Computed values

r2SCAN meta-GGA predicts that IrMgRhV in P4mm, no. 99 has a states at the Fermi level of 0.60 per eV per atom.
r2SCAN meta-GGA predicts that Nb3Ta4V in P4/mmm, no. 123 has a states at the Fermi level of 1.19 per eV per atom.
r2SCAN meta-GGA gives AlBa2In3Mg4 in P-4m2, no. 115 a states at the Fermi level of 0.54 per eV per atom.
r2SCAN meta-GGA predicts that Au3PdSc4 in Pmmm, no. 47 has a states at the Fermi level of 0.62 per eV per atom.